Compound & Space group & System & Functional & Remark & Result & experimental value \\
\hline
t-ZrO$_2$ & - & (001) face, O termination above Zr, from the bulk band edges & DFT-HSE06 & - & CBM depth below vacuum 3.21 eV & ZrO2 (phase not stated): electron affinity = 2.5 eV \\
cubic CdZn$_7$Se$_8$ (cadmium zinc selenide) & No. 216 & Cd-site vacancy & r2SCAN with HSE06 band edges & further charges may be stable & ZPL of the conduction-band-to-defect transition (initial charge state -1) 1.24 eV; E$_{rel}$ (e⁻ capture at q = -1) 0.36 eV; mean phonon energy E$_{ph}$ for capture of an electron by the -1 charge state 18 meV; lower bound on the electron–phonon coupling strength (Huang–Rhys S) for electron capture at defect charge -1 19.4; classical ΔE$_b$ for nonradiative electron capture at charge -1 0.54 eV; peak photon energy emitted if electron capture by the -1 charge state is radiative 0.88 eV & - \\
rhombohedral Al$_3$O$_3$N & No. 166 & N-site vacancy & r2SCAN with HSE06 band edges & further charges may be stable & emission bandwidth at room temperature for electron capture by a center of charge +2 0.81 eV & - \\
monoclinic HfO$_2$ & No. 14 & defect pair of Ba replacing Hf and Sc replacing Hf & DFT-r2SCAN & - & metastable (2-/3-) thermodynamic transition level above the valence band edge 1.42 eV & - \\